First-principles data

compound & space group & case & method & remark & E$_{surf}$ [J/m^2] \\
\hline
AlInN$_{2}$ & R3m & (11-20) surface plane, 5.0 Å film & LAK & doubtful: it includes the strain energy of another functional's geometry & 1.67 \\